Simulation summary

Within MACE-MPA-0 (machine-learned potential), BaFe2Si2N in I4/mmm is found to have an elastic constant C44 of 45.83 GPa, a Poisson's ratio (Hill average) of 0.297, a longitudinal speed of sound in a polycrystal of 5.201 km/s, a transverse speed of sound in a polycrystal of 2.795 km/s and an elastic Debye temperature of 368.7 K.
monoclinic Cs1 In1 O4 Rb1 Tl1 in P2/m, monoclinic was studied in DFT-LDA, where its electron effective mass equals 0.27 m_e.
Within DFT-LDA, trigonal Ag1 Au1 Br6 in P312, trigonal (remark: without LO-TO splitting) is found to have a highest zone-center phonon of 184 cm-1.
orthorhombic Ir1 Mo2 Rh1 in Cmmm, orthorhombic was studied in GGA-PBEsol, where its Poisson's ratio (Hill average) equals 0.262, its longitudinal speed of sound in a polycrystal equals 6.315 km/s, its transverse speed of sound in a polycrystal equals 3.587 km/s and its elastic Debye temperature equals 487.9 K.
Within GGA-PBEsol, tetragonal Al2 Au3 In1 in P4/mmm, tetragonal (remark: without LO-TO splitting) is found to have a highest zone-center phonon of 263 cm-1.
Ga2Al2PBi3 in Amm2 was studied in r2SCAN meta-GGA, where its calculated band gap equals 0.00 eV.
Within HSEsol+SOC, cubic O1 Ti1 Zr3 in Pm-3m, cubic is found to have a volume of 17.4 Å³/atom.
RuPdGaAl in F-43m was studied in MACE-MPA-0 (machine-learned potential), where its longitudinal speed of sound in a polycrystal equals 5.600 km/s, its transverse speed of sound in a polycrystal equals 2.766 km/s and its elastic Debye temperature equals 384.8 K.
monoclinic O6 Pd1 Sr2 Te1 in C2/m, monoclinic was studied in r2SCAN meta-GGA, where its formation energy equals -1.98 eV/atom.
tetragonal Ge2 La1 Pd1 Si1 in I4mm, tetragonal (-2% biaxial strain in the (100) plane) was studied in MACE-MPA-0 (machine-learned potential) (remark: without LO-TO splitting), where its highest zone-center phonon equals 319 cm-1.
tetragonal Ag1 Ca1 Pd1 Si2 in I-4m2, tetragonal was studied in PET-OMAD-S (machine-learned potential), where its formation energy equals -0.58 eV/atom.
hexagonal Au2 Mg1 Sc1 Si2 in P-6m2, hexagonal was studied in MACE-MPA-0 (machine-learned potential), where its bulk modulus equals 93 GPa.
Within LAK, CaPdAl6 in P4/mmm (-1.6% biaxial strain in the (001) plane) is found to have a calculated band gap of 0.00 eV.
Within GGA-PBEsol, rhombohedral Pd3 Pt1 Sr2 in R-3m, rhombohedral is found to have an elastic constant C33 of 185.4 GPa, an elastic constant C44 of 40.41 GPa, a Drude plasma energy (mean over directions) of 3.560 eV, a Drude plasma energy (in the basal plane) of 3.237 eV, a Drude plasma energy (along c) of 4.130 eV and a resistivity times mean free path, ρλ (mean over directions) of 17.16 10⁻¹⁶ Ω m².
Within DFT-LDA, hexagonal As1 N2 P1 V4 in P-6m2, hexagonal is found to have a volume of 10.8 Å³/atom.
orthorhombic Au3 Ga1 Sr2 in Pmm2, orthorhombic was studied in HSE12s+SOC, where its volume equals 25.6 Å³/atom.
Within GGA-PBEsol, hexagonal B4 Ti1 Y1 in P6/mmm, hexagonal is found to have a resistivity times mean free path, ρλ (in the basal plane) of 10.11 10⁻¹⁶ Ω m², a resistivity times mean free path, ρλ (along c) of 14.86 10⁻¹⁶ Ω m², a Poisson's ratio (Hill average) of 0.122, a longitudinal speed of sound in a polycrystal of 9.961 km/s, a transverse speed of sound in a polycrystal of 6.535 km/s and an elastic Debye temperature of 991.0 K.
Within revTPSS, monoclinic Na2 Sb1 Sc1 Se4 in P2/m, monoclinic is found to have a hole mass (harmonic mean over directions) of 0.350 m_e.
rhombohedral Bi1 O3 Ti1 in R-3c, rhombohedral was studied in vdW-DF-cx (remark: doubtful: it includes the strain energy of another functional's geometry), where its formation energy equals -2.23 eV/atom.
Within r2SCAN meta-GGA, Fr2Rb4IBr5 in C2/m is found to have a formation energy of -2.02 eV/atom.
monoclinic Ge1 Mg1 O8 P2 in C2/m, monoclinic (-2% uniaxial strain along [001]) was studied in GGA-PBEsol, where its energy relative to the unstrained cell equals 1.511 meV/atom and its uniaxial stress, positive in tension equals -2.335 GPa.
Within HSEsol, tetragonal Ni2 Rh1 Sn1 in P4/mmm, tetragonal is found to have a volume of 13.2 Å³/atom.
tetragonal Ba2 Sb1 in I4/mmm, tetragonal (-1.5% uniaxial strain along [110], other dimensions held) was studied in r2SCAN meta-GGA, where its calculated band gap equals 0.00 eV.
MgZnCdSe2Te in P1 was studied in GGA-PBEsol, where its transverse speed of sound in a polycrystal equals 1.880 km/s and its elastic Debye temperature equals 208.7 K.